Calculations on perovskite-phase SrTiO3 ((110) film at 0% biaxial strain, space group R3c, pseudocubic axes a ≤ b) with PBEsol on r²SCAN+rVV10 geometries (remark: not checked against measurements; its symmetry isn't settled) yield an avg. Sr Born effective charge (BEC, aa component) of 2.55 e, an average Born effective charge of Sr along the b axis of 2.55 e, an average dynamical effective charge of strontium in the c direction of 2.55 e, an avg. Ti Born effective charge (BEC, aa component) of 7.16 e, an average Born effective charge of Ti along the b axis of 7.15 e and an average dynamical effective charge of titanium in the c direction of 7.18 e.

With PBEsol on r²SCAN+rVV10 geometries, we obtain for Zr-doped SrTiO3 perovskite (1 Zr replacing Ti per 4 f.u.) ((001) film at 0% biaxial strain, space group P1, pseudocubic axes a ≤ b) (remark: not checked against measurements; for one orientation of the dopants) an avg. Sr Born effective charge (BEC, aa component) of 2.51 e, an average Born effective charge of Sr along the b axis of 2.51 e, an average dynamical effective charge of strontium in the c direction of 2.59 e, an avg. Zr Born effective charge (BEC, aa component) of 6.46 e, an average Born effective charge of Zr along the b axis of 6.48 e and an average dynamical effective charge of zirconium in the c direction of 6.54 e.

Calculations on a periodic (001) heterostructure of alternating SrTiO3 and BaTiO3 perovskite layers (2 and 2 cation planes in turn, stress-free, space group Cm, pseudocubic axes a ≤ b) with PBEsol on r²SCAN+rVV10 geometries (remark: not checked against measurements) yield an avg. Sr Born effective charge (BEC, aa component) of 2.56 e, an average Born effective charge of Sr along the b axis of 2.56 e, an average dynamical effective charge of strontium in the c direction of 2.60 e, an avg. Ba Born effective charge (BEC, aa component) of 2.79 e, an average Born effective charge of Ba along the b axis of 2.79 e and an average dynamical effective charge of barium in the c direction of 2.77 e.